Calculated properties

According to revPBE, YFeO3 (space group R3c) (remark: doubtful) has a hole eff. mass (directional harmonic avg.) of 2.246 m₀.
At the WC level, KNaO (space group F-43m) shows a calculated band gap of 1.84 eV.
According to LDA, Ga4NPAs2 (space group #160) (on the lattice of Al4NPAs2) has a density of states N(E) averaged over approximately E_F ± 0.2 eV of 0.070 states/eV per atom.
At the PET-OMat-S (machine-learned potential) level, ordered CoNiSn0.5Si3.5 (space group #42) shows a ΔH_f of -0.32 eV atom⁻¹.
At the PBEsol level, NiAs-type TiS shows a density of states N(E) averaged over approximately E_F ± 0.2 eV of 0.606 states/eV per atom and an average v_F of 2.705 10⁵ m/s.
According to PW91, LaAgBiSb (space group #129) has a ΔH_f of -0.70 eV atom⁻¹.
According to PBE, Zn3SeTe2 (space group P3m1) has a hole eff. mass (directional harmonic avg.) of 0.209 m₀.
According to r2SCAN, Cr2Te2O9 (space group #43) has a calculated band gap on the k-point mesh, which may exceed the true gap (0 if below 0.1 eV) of 1.00 eV.